- a-Al₂O₃ (7.2 OH/nm²), reaction [C4H12NSi]* + Mo(cht)(CO)3 → [C4H12NSi]Mo(cht)(CO)2* + CO (Mo(cht)(CO)3 = tricarbonyl(cycloheptatriene)molybdenum) at a full inhibitor layer of bis(dimethylamino)dimethylsilane (bound by SiMe2(NMe2)2 + H* → SiC4H12N* + C2H7N; 1.8 per nm²), less one molecule per cell,, 1.11 nm² cell: r2SCAN+rVV10 (remark: not checked against measurements; from a constrained structure, not a true saddle; one patch of a glass that a learned potential made; the constraint may raise the top; the slab has a lower form) transition-state energy referenced to the reactants at infinite separation 0.68 eV, activation energy Ea referenced to the adsorbed state 1.83 eV
- clean (110) surface of tungsten, reaction Hf(NMe2)4 → C8H23HfN4* + H* (by C-H scission; Hf(NMe2)4 = tetrakis(dimethylamido)hafnium) at a full inhibitor layer of aniline (bound by aniline → C6H6N* + ½ H2; 2.0 per nm²), less one molecule per cell,, 1.48 nm² cell: r2SCAN+rVV10 (remark: not checked against measurements; an unconfirmed saddle) transition-state energy referenced to the reactants at infinite separation -2.09 eV, activation energy Ea referenced to the adsorbed state 0.41 eV, inhibitor-induced shift in transition-state energy (inhibited minus uninhibited surface, each at its best site) 1.53 eV
- a-SiO₂ (4.1 OH/nm²), reaction O-[C3H9Si]* + Ru(acac)2(CO)2 → O-Ru(acac)(CO)2* + [C3H9Si]acac (Ru(acac)2(CO)2 = bis(acetylacetonato)dicarbonylruthenium) at a full inhibitor layer of (dimethylamino)trimethylsilane (bound by SiMe3(NMe2) + H* → SiC3H9* + C2H7N; 2.8 per nm²), less one molecule per cell,, 1.45 nm² cell: rev-vdW-DF2//r2SCAN+rVV10 (remark: not checked against measurements; a higher saddle may lie on the way; one patch of a glass that a learned potential made; the slab has a lower form) transition-state energy referenced to the reactants at infinite separation 2.56 eV
- bare TiN(100), reaction MoF6 → MoF5* + F* at a full inhibitor layer of 3-hexyne (bound by hexyne → C6H9* + ½ H2; 2.8 per nm²), less one molecule per cell,, 1.78 nm² cell: optB88-vdW//r2SCAN+rVV10 (remark: not checked against measurements; an unconfirmed saddle; its electronic state is in doubt) transition-state energy referenced to the reactants at infinite separation -3.95 eV, activation energy Ea referenced to the adsorbed state 0.43 eV, inhibitor-induced shift in transition-state energy (inhibited minus uninhibited surface, each at its best site) 0.01 eV
- clean (0001) surface of ruthenium, reaction Ru(dmbd)(CO)3 → C9H9O3Ru* + H* (by C-H scission; Ru(dmbd)(CO)3 = tricarbonyl(2,3-dimethylbutadiene)ruthenium) at a full inhibitor layer of 3-hexyne (bound by hexyne → C6H9* + ½ H2; 3.2 per nm²), 1.57 nm² cell: r2SCAN+rVV10 (remark: not checked against measurements; the inhibitors move aside, over an unknown barrier) transition-state energy referenced to the reactants at infinite separation 1.65 eV, activation energy Ea referenced to the adsorbed state 2.15 eV, inhibitor-induced shift in transition-state energy (inhibited minus uninhibited surface, each at its best site) 5.51 eV
- a-Si₃N₄ with an areal density of 4.3 per nm² for NH₂ and 4.3 per nm² for NH, reaction N-H* + Hf(NMe2)4 → N-Hf(NMe2)3* + HNMe2 (Hf(NMe2)4 = tetrakis(dimethylamido)hafnium) at a full inhibitor layer of acetylacetone (enol) (bound by Hacac + NH2* → C5H7O2* + NH3; 3.4 per nm²), less one molecule per cell,, 1.16 nm² cell: ωB97M-V//r2SCAN+rVV10 (remark: not checked against measurements; its edge-sharing tetrahedra may be unusually reactive; one patch of a glass that a learned potential made; the slab has a lower form) transition-state energy referenced to the reactants at infinite separation 1.04 eV, activation energy Ea referenced to the adsorbed state 2.15 eV, inhibitor-induced shift in transition-state energy (inhibited minus uninhibited surface, each at its best site) 2.03 eV, reaction energy from the separated reactants to the adsorbed products 0.42 eV, overall energy change of reaction from isolated reactants to isolated products 0.37 eV
- bare (001) face of TiSi₂ in the C54 structure (Strukturbericht notation), reaction MoCl5 → MoCl5* (between the inhibitors) at a full inhibitor layer of butylphosphonic acid (bound by BuPO3H2 → PC4H10O3* + H*; 3.8 per nm²), 1.57 nm² cell: rev-vdW-DF2//r2SCAN+rVV10 (remark: not checked against measurements; the slab has a lower form; the top may be a constrained point on the way into the layer) transition-state energy referenced to the reactants at infinite separation -1.24 eV
- bare WC(0001), ending in W, reaction SiMe3(NMe2) → SiC4H12N* + CH3* (SiMe3(NMe2) = (dimethylamino)trimethylsilane), 0.88 nm² cell: r2SCAN+rVV10 (remark: this method missed its lab check on barriers) transition-state energy referenced to the reactants at infinite separation -0.71 eV
- clean (111) surface of copper, reaction [C5H7N2]* + Ru(tmm)(CO)3 → [C5H7N2]Ru(tmm)(CO)2* + CO (Ru(tmm)(CO)3 = tricarbonyl(trimethylenemethane)ruthenium) at a full inhibitor layer of 1,3-dimethylimidazol-2-ylidene (bound by IMe → C5H7N2* + ½ H2; 3.4 per nm²), less one molecule per cell,, 1.48 nm² cell: r2SCAN+rVV10 (remark: not checked against measurements; from a constrained structure, not a true saddle) transition-state energy referenced to the reactants at infinite separation 2.67 eV, activation energy Ea referenced to the adsorbed state 3.25 eV
- a-HfO₂ (6.7 OH/nm²), reaction [C6H6N]* + MoCl5 → Cl* + [C6H6N]MoCl4 at a full inhibitor layer of aniline (bound by aniline + OH* → C6H6N* + H2O; 4.2 per nm²), less one molecule per cell,, 1.19 nm² cell: HSE06-D3(BJ)//r2SCAN+rVV10 (remark: not checked against measurements; one patch of a glass that a learned potential made) transition-state energy referenced to the reactants at infinite separation -1.14 eV, activation energy Ea referenced to the adsorbed state 0.84 eV, overall energy change of reaction from isolated reactants to isolated products -0.85 eV
- Cu2O(100) with 5.6 bridging OH per nm² (a model of copper's native oxide), reaction O-H* + Ru(tmm)(CO)3 → O-Ru(CO)3(tmm·H)* (Ru(tmm)(CO)3 = tricarbonyl(trimethylenemethane)ruthenium) at a full inhibitor layer of acetylacetone (enol) (bound by Hacac + OH* → C5H7O2* + H2O; 2.8 per nm²), less one molecule per cell,, 1.43 nm² cell: r2SCAN+rVV10 (remark: not checked against measurements) transition-state energy referenced to the reactants at infinite separation 0.50 eV, activation energy Ea referenced to the adsorbed state 1.14 eV, inhibitor-induced shift in transition-state energy (inhibited minus uninhibited surface, each at its best site) 0.31 eV, reaction energy from the separated reactants to the adsorbed products -0.19 eV
- organosilicate glass (SiCOH) with CH3/Si = 2/3 (Si₂₇C₁₈O₄₅H₅₄ model), reaction Si-CH3 + NH3 → Si-NH2 + CH4 of one molecule with one Si-CH3 bond, lowest found in a search over such bonds: PBE0-D3(BJ) on r2SCAN+rVV10 geometries (remark: barely checked against measurements; the glass is a bond-switching model; probably about 0.2 eV too low, to judge by coupled cluster on molecules) relative TS energy ΔETS (w.r.t. the gas-phase reactant and guest-free glass) 1.85 eV
- Si(100)(2×1)-Cl, one Cl atop each dimer atom, etch step (*Ge)2SiCl2 + Cl(g) → (*Ge)SiCl3 + *Ge• (Cl• breaking the Si-Ge back bond, from the Si side; once the site has reacted with 1 Cl2; Ge in place of two of the site's Si neighbours), 1.18 nm² cell: rev-vdW-DF2//r2SCAN+rVV10 (remark: r2SCAN+rVV10 missed its lab check on barriers; includes the strain of a crowded layer; semilocal DFT tends to lower or remove radicals' barriers; the path was followed in a higher electronic state; the saddle may be that of another motion; without the halogen atom's spin-orbit coupling) energy of the TS referenced to the separated reactants -0.44 eV
- Si₃₆N₂₂C₂₈H₅₄ model of a-SiCN:H at 39 at% H, reaction Si-H + HCl → Si-Cl + H2 of one molecule with one Si-H bond, lowest found in a search over such bonds: r2SCAN+rVV10 (remark: barely checked against measurements; the glass is a bond-switching model; probably about 0.2 eV too low, to judge by coupled cluster on molecules) relative TS energy ΔETS (w.r.t. the gas-phase reactant and guest-free glass) 0.56 eV
- amorphous Ta2O5 with 4.7 OH per nm², reaction O-H* + Ru(tmm)(CO)3 → O-Ru(CO)3(tmm·H)* (Ru(tmm)(CO)3 = tricarbonyl(trimethylenemethane)ruthenium) at a full inhibitor layer of butanethiol (bound by BuSH + OH* → C4H9S* + H2O; 3.1 per nm²), 1.27 nm² cell: optB88-vdW//r2SCAN+rVV10 (remark: not checked against measurements; one patch of a glass that a learned potential made; the slab has a lower form) transition-state energy referenced to the reactants at infinite separation 0.78 eV, activation energy Ea referenced to the adsorbed state 1.63 eV, inhibitor-induced shift in transition-state energy (inhibited minus uninhibited surface, each at its best site) 0.72 eV, reaction energy from the separated reactants to the adsorbed products -0.71 eV
- hydrogenated amorphous silicon nitride (SiN:H) with 20% H (modelled as Si44N62H26), reaction Si-H + H2S → Si-SH + H2 of one molecule with one Si-H bond, at one 1.48 Å bond picked for a low transition state, with the attacked Si bonded to 1 H and 3 N, and the leaving H to 1 Si: r2SCAN+rVV10 (remark: barely checked against measurements; the glass is a bond-switching model; other bonds change too; probably about 0.2 eV too low, to judge by coupled cluster on molecules) relative TS energy ΔETS (w.r.t. the gas-phase reactant and guest-free glass) 1.05 eV, E_act with respect to the molecule's most favorable state next to the bond 1.85 eV